Simulation summary

According to ωB97M-V/SMD//B3LYP-D4, the formation of P(O)(OH)2(OHf(OH)3) and Zr(OH)4 from H3PO4 and Zr(OH)3(OHf(OH)3) in water (undissociated molecules at 1 mol/L in pure water, no explicit solvent) (remark: checked against only a few measurements) has a Gibbs energy of reaction at 25 °C of -22.1 kJ/mol and an electronic energy of reaction of -14.5 kJ/mol. At the LC-ωPBE-D3(BJ)/SMD//B3LYP-D4 level, HF + Si(GeH3)4 → SiF(GeH3)3 + GeH4 (in water) (undissociated molecules at 1 mol/L in pure water, no explicit solvent) (remark: checked against only a few measurements; the continuum hydrates HF too weakly) shows a Gibbs energy of reaction at 25 °C of -60.0 kJ/mol. According to ωB97M-V/C-PCM//B3LYP-D4, the aqueous reaction HF + H4O6Si2 (SMILES O[Si]1(O)O[Si](O)(O)O1) → Si(OH)3(OSiF(OH)2) (undissociated molecules at 1 mol/L in pure water, no explicit solvent) (remark: checked against only a few measurements) has a Gibbs energy of reaction at 25 °C of -112.1 kJ/mol. According to ωB97M-V/SMD//B3LYP-D4, H2O + GeH(OH)(SiH3)2 → GeH(OH)2(SiH3) + SiH4 (in water) (undissociated molecules at 1 mol/L in pure water, no explicit solvent) (remark: checked against only a few measurements) has a Gibbs energy of reaction at 25 °C of -33.1 kJ/mol and an electronic energy of reaction of -15.3 kJ/mol. At the DLPNO-CCSD(T)/CBS//B3LYP-D4 plus ωB97M-V/SMD solvation level, the aqueous reaction SiF3(SiH3) + H2O → SiF3(OH) + SiH4 (undissociated molecules at 1 mol/L in pure water, no explicit solvent) (remark: checked against only a few measurements) shows a Gibbs energy of reaction at 25 °C of -119.0 kJ/mol. At the ωB97M-V/SMD//B3LYP-D4 level, HOCl + SiH2(SiH3)2 → HCl + SiH(OH)(SiH3)2 (in water) (undissociated molecules at 1 mol/L in pure water, no explicit solvent) (remark: checked against only a few measurements) shows a Gibbs energy of reaction at 25 °C of -314.0 kJ/mol and an electronic energy of reaction of -320.6 kJ/mol. At the LC-ωPBE-D3(BJ)/SMD//B3LYP-D4 level, the aqueous reaction HCl + SiH2(GeH3)2 → SiH2Cl(GeH3) + GeH4 (undissociated molecules at 1 mol/L in pure water, no explicit solvent) (remark: checked against only a few measurements) shows a Gibbs energy of reaction at 25 °C of -62.7 kJ/mol. According to r2SCAN-D4/SMD//B3LYP-D4, the aqueous reaction HF + H8O13Si8 (SMILES O[Si]12O[SiH]3O[SiH]4O[SiH]5O[SiH](O3)O[SiH](O[SiH](O5)O[SiH](O4)O1)O2) → H7FO12Si8 (SMILES F[Si]12O[SiH]3O[SiH]4O[SiH]5O[SiH](O3)O[SiH](O[SiH](O5)O[SiH](O4)O1)O2) + H2O (undissociated molecules at 1 mol/L in pure water, no explicit solvent) (remark: checked against only a few measurements; the continuum hydrates HF too weakly) has a Gibbs energy of reaction at 25 °C of -30.3 kJ/mol. According to PBE0-D3(BJ)/SMD//B3LYP-D4, the aqueous reaction Si(NH2)4 + H2O2 → NH3 + Si(NH2)3(OOH) (undissociated molecules at 1 mol/L in pure water, no explicit solvent) (remark: checked against only a few measurements) has a Gibbs energy of reaction at 25 °C of -34.1 kJ/mol. According to PBE0-D3(BJ)/SMD//B3LYP-D4, Si(NH2)3(NHSiH3) + H2O → NH3 + Si(OH)(NH2)2(NHSiH3) (in water) (undissociated molecules at 1 mol/L in pure water, no explicit solvent) (remark: checked against only a few measurements) has a Gibbs energy of reaction at 25 °C of -47.8 kJ/mol. At the r2SCAN-D4/SMD//B3LYP-D4 level, the aqueous reaction SiF3(N(SiH3)2) + H3PO4 → SiF3(OP(O)(OH)2) + SiH3(NHSiH3) (undissociated molecules at 1 mol/L in pure water, no explicit solvent) (remark: checked against only a few measurements) shows a Gibbs energy of reaction at 25 °C of -17.3 kJ/mol. At the r2SCAN-D4/SMD//B3LYP-D4 level, the aqueous reaction HF + Si(GeH3)3(OSiH3) → SiF(GeH3)2(OSiH3) + GeH4 (undissociated molecules at 1 mol/L in pure water, no explicit solvent) (remark: checked against only a few measurements; the continuum hydrates HF too weakly) shows a Gibbs energy of reaction at 25 °C of -115.8 kJ/mol. At the DLPNO-CCSD(T)/CBS//B3LYP-D4 plus ωB97M-V/SMD solvation level, the aqueous reaction H2O + H10O7Si5 (SMILES O[Si]1(O)O[SiH2]O[SiH2]O[SiH2]O[SiH2]O1) → Si(OH)3(OSiH2OSiH2OSiH2OSiH2OH) (undissociated molecules at 1 mol/L in pure water, no explicit solvent) (remark: checked against only a few measurements) shows a Gibbs energy of reaction at 25 °C of 28.8 kJ/mol. According to ωB97M-V/C-PCM//B3LYP-D4, the aqueous reaction Si(OH)2(CH3)2 + HF → SiF(OH)(CH3)2 + H2O (undissociated molecules at 1 mol/L in pure water, no explicit solvent) (remark: checked against only a few measurements) has a Gibbs energy of reaction at 25 °C of -40.1 kJ/mol. At the ωB97M-V/SMD//B3LYP-D4 level, the aqueous exchange reaction with reactants H2SO4 + Si(OH)3(N(SiH3)2) and products Si(OH)3(OS(O)2(OH)) + SiH3(NHSiH3) (undissociated molecules at 1 mol/L in pure water, no explicit solvent) (remark: checked against only a few measurements) shows a Gibbs energy of reaction at 25 °C of -25.3 kJ/mol and an electronic energy of reaction of -23.3 kJ/mol. At the ωB97M-V/C-PCM//B3LYP-D4 level, the aqueous reaction H2O + GaCl2(PH2)(H2O) → PH3 + GaCl2(OH)(H2O) (undissociated molecules at 1 mol/L in pure water, no explicit solvent) (remark: checked against only a few measurements) shows a Gibbs energy of reaction at 25 °C of -12.3 kJ/mol. According to LC-ωPBE-D3(BJ)/SMD//B3LYP-D4, SiF(SiH3)3 + H2O2 → HF + Si(OOH)(SiH3)3 (in water) (undissociated molecules at 1 mol/L in pure water, no explicit solvent) (remark: checked against only a few measurements; the continuum hydrates HF too weakly) has a Gibbs energy of reaction at 25 °C of 46.6 kJ/mol. According to PBE0-D3(BJ)/SMD//B3LYP-D4, the aqueous exchange reaction with reactants H3PO4 + Si(OH)3(OAl(OH)2(H2O)) and products Si(OH)3(OP(O)(OH)2) + Al(OH)3(H2O) (undissociated molecules at 1 mol/L in pure water, no explicit solvent) (remark: checked against only a few measurements) has a Gibbs energy of reaction at 25 °C of 25.3 kJ/mol. At the ωB97M-V/SMD//B3LYP-D4 level, the reaction CH3C(O)OOH + [Si(OH)3(BH3)]⁻ → CH3COOH + [Si(OH)3(OBH3)]⁻ in aqueous solution (undissociated molecules at 1 mol/L in pure water, no explicit solvent) (remark: checked against only a few measurements) shows a Gibbs energy of reaction at 25 °C of -488.2 kJ/mol and an electronic energy of reaction of -498.7 kJ/mol. According to DLPNO-CCSD(T)/CBS//B3LYP-D4 plus ωB97M-V/SMD solvation, HF + Si(NH2)3(NHSiH3) → NH3 + SiF(NH2)2(NHSiH3) (in water) (undissociated molecules at 1 mol/L in pure water, no explicit solvent) (remark: checked against only a few measurements; the continuum hydrates HF too weakly) has a Gibbs energy of reaction at 25 °C of -92.8 kJ/mol. According to DLPNO-CCSD(T)/CBS//B3LYP-D4 plus ωB97M-V/SMD solvation, the aqueous reaction Si(NH2)3(NHBH2) + H2O → BH2(NH2) + Si(OH)(NH2)3 (undissociated molecules at 1 mol/L in pure water, no explicit solvent) (remark: checked against only a few measurements) has a Gibbs energy of reaction at 25 °C of -55.4 kJ/mol. At the ωB97M-V/SMD//B3LYP-D4 level, the aqueous reaction HF + H14F2Si10 (SMILES F[Si]1(F)[SiH]2[SiH2][SiH]3[SiH2][SiH]([SiH2]2)[SiH2][SiH]1[SiH2]3) → H15F3Si10 (SMILES F[Si](F)(F)[SiH]1[SiH2][SiH]2[SiH2][SiH2][SiH2][SiH]([SiH2]2)[SiH2]1) (undissociated molecules at 1 mol/L in pure water, no explicit solvent) (remark: checked against only a few measurements; the continuum hydrates HF too weakly) shows a Gibbs energy of reaction at 25 °C of -110.4 kJ/mol and an electronic energy of reaction of -141.5 kJ/mol. At the LC-ωPBE-D3(BJ)/SMD//B3LYP-D4 level, HF + Si(OH)3(NHSiH3) → SiH3(NH2) + SiF(OH)3 (in water) (undissociated molecules at 1 mol/L in pure water, no explicit solvent) (remark: checked against only a few measurements; the continuum hydrates HF too weakly) shows a Gibbs energy of reaction at 25 °C of -66.6 kJ/mol. At the LC-ωPBE-D3(BJ)/SMD//B3LYP-D4 level, the aqueous-phase reaction of H3PO4 with GaCl2(SbH2)(H2O) to form P(O)(OH)2(OGaCl2(H2O)) and SbH3 (undissociated molecules at 1 mol/L in pure water, no explicit solvent) (remark: checked against only a few measurements) shows a Gibbs energy of reaction at 25 °C of -25.8 kJ/mol.